First-principles data

| Formula | Symmetry | Functional | Result | expt. |
|---|---|---|---|---|
| tetragonal intermetallic LiNiPd2 | I4/mmm | r2SCAN | mass per unit volume 8.89 g/cm3; E_hull (compound itself excluded from the hull) 83 meV atom⁻¹; E_coh per atom 3.78 eV per atom; electronic density of states at the Fermi level N(E_F) 0.49 per eV per atom | - |
| Cs2SbS2 | C2/m | r2SCAN+rVV10 | mass per unit volume 3.72 g/cm3; E_hull (compound itself excluded from the hull) 58 meV atom⁻¹; E_coh per atom 3.16 eV per atom | - |
| orthorhombic Ba2CuTcO5 (barium copper technetium oxide) | Pmmm | r2SCAN+rVV10 | mass per unit volume 6.82 g/cm3; E_hull (compound itself excluded from the hull) 53 meV atom⁻¹; E_coh per atom 5.47 eV per atom; electronic density of states at the Fermi level N(E_F) 0.12 per eV per atom | - |
| tetragonal Tl2AgAuTe4 (thallium silver gold telluride) | I-4 | r2SCAN | mass per unit volume 7.26 g/cm3; E_hull (compound itself excluded from the hull) 65 meV atom⁻¹; E_coh per atom 2.58 eV per atom; electronic density of states at the Fermi level N(E_F) 0.029 per eV per atom | - |
| KLiSc2Se4 | Cmcm | r2SCAN+rVV10 | mass per unit volume 4.08 g/cm3; E_coh per atom 4.52 eV per atom | - |
| YTl | Cmcm | r2SCAN | mass per unit volume 8.57 g/cm3; E_hull (compound itself excluded from the hull) -23 meV atom⁻¹; E_coh per atom 3.59 eV per atom; electronic density of states at the Fermi level N(E_F) 0.75 per eV per atom | - |
| triclinic Na2Ho3F11 (sodium holmium fluoride) | P1 | PBEsol | mass per unit volume 5.76 g/cm3 | - |
| cubic Hf3Ni3Sb4 (hafnium nickel antimonide) | I-43d | PBE | mass per unit volume 10.55 g/cm3; E_hull (compound itself excluded from the hull) -71 meV atom⁻¹; E_coh per atom 4.98 eV per atom | - |
| tetragonal PdIn2Te4 (palladium indium telluride) | I4/m | r2SCAN | mass per unit volume 5.98 g/cm3; E_hull (compound itself excluded from the hull) 24 meV atom⁻¹; E_coh per atom 2.98 eV per atom | - |
| VSeS | P63mc | r2SCAN+rVV10 | mass per unit volume 4.69 g/cm3; E_hull (compound itself excluded from the hull) 36 meV atom⁻¹; E_coh per atom 4.52 eV per atom | - |
| monoclinic Na2CuV2F14 (sodium copper vanadium fluoride) | C2 | r2SCAN+U+rVV10 | mass per unit volume 3.32 g/cm3; E_hull (compound itself excluded from the hull) 24 meV atom⁻¹ | - |
| α-lithium iodate | - | r2SCAN+D4 | mass per unit volume 4.63 g/cm3; E_hull (compound itself excluded from the hull) -63 meV atom⁻¹ | density 4.502 g/cm³ (305 K) |
| monoclinic Rh2O3 (rhodium sesquioxide) | C2/m | r2SCAN | mass per unit volume 7.16 g/cm3; E_hull (compound itself excluded from the hull) 156 meV atom⁻¹; E_coh per atom 4.62 eV per atom | Rh2O3 (I, corundum, R-3c): density 8.02 g/cm³ (298 K, X-ray density) |
| monoclinic Ba3(BO3)2 (barium orthoborate) | C2/c | PBEsol | mass per unit volume 5.03 g/cm3 | - |
| orthorhombic NaRuO3 (sodium ruthenium oxide) | Pnna | r2SCAN | mass per unit volume 4.89 g/cm3; E_coh per atom 4.58 eV per atom | - |
| monoclinic Li2Pt3S4 (lithium platinum sulfide) | P2_1/c | r2SCAN+rVV10 | mass per unit volume 8.40 g/cm3; E_hull (compound itself excluded from the hull) 33 meV atom⁻¹; E_coh per atom 4.58 eV per atom | - |
| rhombohedral ScAl4CON3 | R3m | r2SCAN | mass per unit volume 3.41 g/cm3; E_hull (compound itself excluded from the hull) 8 meV atom⁻¹; E_coh per atom 6.06 eV per atom | - |
| tetragonal LaRh2P2 (lanthanum rhodium phosphide) | I4/mmm | r2SCAN | mass per unit volume 8.14 g/cm3; E_hull (compound itself excluded from the hull) 77 meV atom⁻¹; E_coh per atom 5.48 eV per atom; electronic density of states at the Fermi level N(E_F) 0.63 per eV per atom | - |
| monoclinic Ca4FeO5 (calcium iron oxide) | C2/m | r2SCAN+U | mass per unit volume 3.77 g/cm3; E_hull (compound itself excluded from the hull) 35 meV atom⁻¹ | - |
| orthorhombic intermetallic CaIrZn2 | Cmcm | r2SCAN | mass per unit volume 7.98 g/cm3; E_coh per atom 3.43 eV per atom; electronic density of states at the Fermi level N(E_F) 0.45 per eV per atom | - |
| cubic Cs2CoMnF6 (cesium cobalt manganese fluoride) | Fm-3m | r2SCAN+rVV10 | mass per unit volume 5.37 g/cm3; E_hull (compound itself excluded from the hull) 8 meV atom⁻¹; E_coh per atom 4.35 eV per atom | - |
| hexagonal LaHSe | P-6m2 | r2SCAN+rVV10 | mass per unit volume 6.13 g/cm3 | - |
| Li7SbTe2 | Cmcm | r2SCAN+rVV10 | mass per unit volume 3.43 g/cm3; E_coh per atom 2.89 eV per atom | - |
| orthorhombic Li2CuO2 (dilithium cuprate) | Immm | r2SCAN | mass per unit volume 3.75 g/cm3; E_coh per atom 4.10 eV per atom | density 3.68 g/cm³ (single crystal, X-ray diffraction) |
| tetragonal Ta2CrB2 (tantalum chromium boride) | P4/mbm | r2SCAN | mass per unit volume 12.82 g/cm3; E_hull (compound itself excluded from the hull) -21 meV atom⁻¹; E_coh per atom 7.08 eV per atom; electronic density of states at the Fermi level N(E_F) 0.27 per eV per atom | - |
| monoclinic AcTeI | P2_1/c | r2SCAN+D4 | mass per unit volume 6.22 g/cm3; E_hull (compound itself excluded from the hull) 42 meV atom⁻¹ | - |
| monoclinic Lu2Se3 (lutetium sesquiselenide) | P2_1/m | r2SCAN+rVV10 | mass per unit volume 7.96 g/cm3; E_hull (compound itself excluded from the hull) 44 meV atom⁻¹; E_coh per atom 5.51 eV per atom | - |
| orthorhombic AcSbAs | Cmce | r2SCAN+rVV10 | mass per unit volume 7.85 g/cm3; E_hull (compound itself excluded from the hull) 32 meV atom⁻¹; E_coh per atom 4.38 eV per atom; electronic density of states at the Fermi level N(E_F) 0.25 per eV per atom | - |
| orthorhombic ordered Zr0.5Ti1.5Mo | Cmmm | r2SCAN | mass per unit volume 6.83 g/cm3; E_hull (compound itself excluded from the hull) 97 meV atom⁻¹; E_coh per atom 5.16 eV per atom; electronic density of states at the Fermi level N(E_F) 1.22 per eV per atom | - |
| trigonal Y2CBr2 | P-3m1 | r2SCAN+rVV10 | mass per unit volume 4.90 g/cm3; E_hull (compound itself excluded from the hull) -31 meV atom⁻¹; E_coh per atom 5.43 eV per atom | - |
| trigonal Bi2Sn5Te4Se4 | P-3m1 | r2SCAN+rVV10 | mass per unit volume 6.75 g/cm3; E_hull (compound itself excluded from the hull) 29 meV atom⁻¹; E_coh per atom 3.24 eV per atom | - |
| tetragonal intermetallic PtZnGa | I4/mmm | r2SCAN | mass per unit volume 10.63 g/cm3; E_hull (compound itself excluded from the hull) 17 meV atom⁻¹; E_coh per atom 3.88 eV per atom; electronic density of states at the Fermi level N(E_F) 0.31 per eV per atom | - |